Calculated properties

Within SevenNet-0 (machine-learned potential), BaHfO6SrTi (No. 47) is found to have a bulk elastic modulus of 165 GPa.

B4P3N (P63mc) was studied in GFN1-xTB (tight binding), where its bulk elastic modulus equals 198 GPa.

MoSeTe (Cm) was studied in PET-OMAD-S+D3(BJ) (machine-learned potential), where its bulk elastic modulus equals 69 GPa.

In3N4Sc (No. 221) was studied in r2SCAN, where its bulk elastic modulus equals 194 GPa.

GeP4SiZn2 (No. 82) was studied in PBE, where its bulk elastic modulus equals 79 GPa.

Within PET-OMat-S+D3(BJ) (machine-learned potential), AsS3Sb (No. 12) is found to have a bulk elastic modulus of 25 GPa.

NbScSi2 (No. 31) was studied in PET-OMat-S+D3(BJ) (machine-learned potential), where its bulk elastic modulus equals 145 GPa.

Within SevenNet-0 (machine-learned potential), MoV3O8 (Cm) is found to have a bulk elastic modulus of 117 GPa.

AlAs6Ga6InP2 (No. 8) was studied in GFN1-xTB (tight binding), where its bulk elastic modulus equals 62 GPa.

Hf2CN (P4/mmm) was studied in WC, where its bulk elastic modulus equals 275 GPa.

AsIn6P3Sb2 (No. 157) was studied in SevenNet-0 (machine-learned potential), where its bulk elastic modulus equals 41 GPa.

C3GeSi5Sn (No. 8) was studied in PET-OMat-S (machine-learned potential), where its bulk elastic modulus equals 87 GPa.

Within SevenNet-0+D3(BJ) (machine-learned potential), PbZr3O8 (Cmmm) is found to have a bulk elastic modulus of 178 GPa.

O4Pt4SSe3 (No. 156) was studied in rVV10, where its bulk elastic modulus equals 84 GPa.

Within PET-OMat-S+D3(BJ) (machine-learned potential), InSbSTe2 (R3m) (remark: doubtful: the cell is unstable against strain in DFT) is found to have a bulk elastic modulus of 40 GPa.

MgMn2Ir (Ama2) was studied in MACE-MPA-0 (machine-learned potential) (remark: not the ground state), where its bulk elastic modulus equals 100 GPa.

Within PET-MAD-S 1.6 (machine-learned potential), Ga5AlP4As2 (P3m1) is found to have a bulk elastic modulus of 75 GPa.

Within PET-OMAD-S (machine-learned potential), Ge2MoSi2Ti (No. 5) is found to have a bulk elastic modulus of 153 GPa.

Within PET-OMat-S (machine-learned potential), CuS4Zn (No. 14) is found to have a bulk elastic modulus of 70 GPa.

CoGeNiSi (No. 11) was studied in MACE-MPA-0 (machine-learned potential), where its bulk elastic modulus equals 162 GPa.

Within PBE, Se5Te (No. 5) is found to have a bulk elastic modulus of 12 GPa.

Al3CoCu (No. 156) was studied in MACE-MPA-0 (machine-learned potential), where its bulk elastic modulus equals 135 GPa.

Within r2SCAN, fluorite-type AuGa2 is found to have a bulk elastic modulus of 86 GPa.

Within MACE-MPA-0 (machine-learned potential), Ge2O8SiSn (No. 5) is found to have a bulk elastic modulus of 16 GPa.

AsBiNi2 (No. 187) was studied in PET-OMat-S (machine-learned potential), where its bulk elastic modulus equals 106 GPa.

AlGaS3 (No. 161) was studied in PET-OMat-S (machine-learned potential), where its bulk elastic modulus equals 89 GPa.

Within MACE-MPA-0 (machine-learned potential), C3Fe9GeIn2 (No. 164) is found to have a bulk elastic modulus of 212 GPa.

Ba2SbVO6 (Pm) was studied in PET-OMat-S (machine-learned potential) (remark: doubtful: it relaxed to a cell whose proportions differ from the given one's by over 8%), where its bulk elastic modulus equals 64 GPa.

Within MACE-MPA-0 (machine-learned potential), AlGaLi2O4 (No. 20) is found to have a bulk elastic modulus of 89 GPa.

B4CoCrFeMo3 (No. 6) was studied in SevenNet-l3i5 (machine-learned potential), where its bulk elastic modulus equals 296 GPa.

CoRuSi2 (No. 123) was studied in PET-OMat-S (machine-learned potential), where its bulk elastic modulus equals 223 GPa.

Within MACE-MPA-0 (machine-learned potential), Cd2Mg3O6Zn (No. 8) is found to have a bulk elastic modulus of 99 GPa.